DFT results

Within r2SCAN, YP7 [P21/c] is found to have an elastic constant (C44) of 42.9 GPa, an elastic constant (C55) of 55.0 GPa, an elastic constant (C66) of 44.3 GPa, an elastic constant (C15) of 8.2 GPa, an elastic constant (C25) of -10.0 GPa and an elastic constant (C35) of 3.6 GPa.
Within r2SCAN+rVV10, La4GeBi2 [I-42d] is found to have an elastic constant (C11) of 108 GPa, an elastic constant (C12) of 35.1 GPa, an elastic constant (C13) of 20.6 GPa, an elastic constant (C33) of 88.1 GPa, an elastic constant (C44) of 21.5 GPa and an elastic constant (C66) of 27.5 GPa.
Rh2NiGa [P4/mmm, no. 123] was studied in r2SCAN, where its elastic constant (C11) equals 356 GPa, its elastic constant (C12) equals 127 GPa, its elastic constant (C13) equals 174 GPa, its elastic constant (C33) equals 310 GPa, its elastic constant (C44) equals 126 GPa and its elastic constant (C66) equals 63.1 GPa.
Within r2SCAN, V4Mo3Cr [P4/mmm] is found to have an elastic constant (C11) of 357 GPa, an elastic constant (C12) of 115 GPa, an elastic constant (C13) of 116 GPa, an elastic constant (C33) of 339 GPa, an elastic constant (C44) of 38.9 GPa and an elastic constant (C66) of 47.0 GPa.